Calculated properties

OH-covered Si-terminated NbSi₂(101̄2), surface cell area 1.53 nm² | rev-vdW-DF2 (remark: the surface itself rearranges) | Φ at 7.8 adsorbates per nm²: 3.82 eV | average net Bader charge on each adsorbate at 7.8 nm^-2: -0.80 e | Φ at 9.8 adsorbates per nm²: 3.65 eV | average net Bader charge on each adsorbate at 9.8 nm^-2: -0.81 e | Φ at 11.7 adsorbates per nm²: 3.66 eV | average net Bader charge on each adsorbate at 11.7 nm^-2: -0.81 e
ZnEt2 adsorbed on hydroxylated anatase TiO2(001), with 4.7 terminal OH per nm², molecular adsorbate, areal density 0.78 nm⁻² | rev-vdW-DF2//r2SCAN+rVV10 (remark: not checked against measurements; the real surface's reconstruction is left out) | electronic adsorption energy ΔE_ads, exothermic negative: -0.50 eV
P_ad on the (0001) face of Ru, 1.7 P/nm², most stable site | r2SCAN+rVV10 on rescaled rev-vdW-DF2 geometries (remark: the same calculation in rev-vdW-DF2 missed its lab check on pure metals) | ΔE_P = E(P*) + (3/2) E(H₂, gas) − E(*) − E(PH₃, gas): -2.28 eV
a-HfO₂/1L-WS₂ heterostructure, Hf atom (bonded to 5 O at 1.93 to 2.43 Å and 1 S at 2.94 Å; 1.4 Å into the amorphous HfO2 from the interface) in a stack | HSE06 on HSE06+D3(BJ) geometries (remark: one small model of the interface) | IAO partial charge on Hf in the ground state: 1.48 e